Computed values

## Sn2Te3 (R-3m)
Boltzmann equation in r2SCAN+rVV10 results
remark: without scattering by electrons; metallic, and in good metals electrons carry most of the heat; the lattice part leaves out scattering by electrons, so may be too high
ratio of the lattice thermal conductivity in r2SCAN with dispersion forces at 300 K in the best direction to that in the worst: 2.97
lattice thermal conductivity in r2SCAN with dispersion forces at 300 K in the worst direction: 0.77 W/(m K)
mean lattice thermal conductivity at 300 K by the Boltzmann equation in r2SCAN: 1.79 W/(m K)